Simulation summary

r²SCAN on r²SCAN+rVV10 geometries gives a C atom (in C10H23MoN3; bonded to N and 3 C; one of 2 alike) of the adsorbed product of the step O-Mo(NtBu)2(NMe2)* + O → O-Mo(NtBu)2(NMeCH2)* + OH (earlier: Mo(NtBu)2(NMe2)2 binds at O-H and loses NMe2 as HNMe2) on hydroxylated α-cristobalite SiO2(101) (single silanols, 4.9 OH/nm²) (coverage 0.61 per nm²) (remark: the product may have lower forms) a Bader charge on C in the ground state of 0.42 e, a net Bader charge of the core-ionized carbon atom, core-hole charge included of -0.68 e, an extra electrons in the adsorbate's Bader volumes with the core hole relative to the ground state (overestimate of charge transfer) of 0.10 and a range of initial-state C 1s core-level shifts among like atoms (max − min) of 0.12 eV.
HSE06 ΔSCF on r²SCAN+rVV10 geometries gives an O atom (bonded to 2 Si of the surface) of reacted H2O2 (split into H2O (with no bond to the surface) and O (on Si)) on Si(100)-(2×1):Cl with Cl–Si–Si–Cl dimers (coverage 0.85 per nm²) (remark: other products may be lower) an O 1s binding energy (referenced to the vacuum level of the adsorbate-free surface, calibrated to one measured line) of 536.97 eV.
DFT (r2SCAN) gives an O atom (bonded to 3 In and 1 Ga; to 2 In, 1 Ga and 1 Zn without the defect; 3.77 Å from the defect) at an O vacancy holding two H (charge +2; as one H on metal and a hydroxyl; the missing O was bonded to 1 In, 1 Ga and 1 Zn; nearest metals Ga at 1.8 Å, Zn at 2.1 Å, In at 2.1 Å, Ga at 3.0 Å and Zn at 3.6 Å) in amorphous indium gallium zinc oxide with an atomic ratio of In:Ga:Zn = 2:1:1 (remark: such values missed their lab check; a learned potential made the glass; includes a lasting rearrangement of the glass) an oxygen-17 quadrupolar coupling C_Q of 5.09 MHz and a ηQ of 0.54.
rev-vdW-DF2//r²SCAN+rVV10 gives the reaction Si2H6(g) → Si2H5* + H* (dissociative adsorption) at the two atoms of one dimer (bare Ge and bare Ge) on clean Ge(001)-(2×1) surface, εxx = εyy = +1.5% (2.64 nm² cell) (remark: not checked against measurements) a pre-reaction adsorption energy, negative when bound of -0.45 eV and an energy of the product relative to the separated reactants of -1.41 eV.